DFT results

Calculations on the Ba-Au-Zn compound Ba2Au2Zn (No. 71) with r²SCAN+D3(BJ)-ATM yield a V/N of 29 Å³/atom. Calculations on the Zn-Mo-Pt compound ZnMoPt6 (No. 123) with DFT-PBEsol yield a theoretical bandgap of 0.0 eV.